corundum (aluminum(III) oxide), substitutional Zr on the Al site, charge 0, spin 1/2, about C1 symmetry, nucleus: Al with 6 O at 1.80 to 2.00 Å, 3.25 Å from the atom with the most spin by DD-PBE0 on HSE06 geometries (remark: the isotropic part lacks core polarization) => isotropic ²⁷Al HFCC 15.8 MHz, axial hyperfine coupling constant b of ²⁷Al with A∥ = a + 2b 0.85 MHz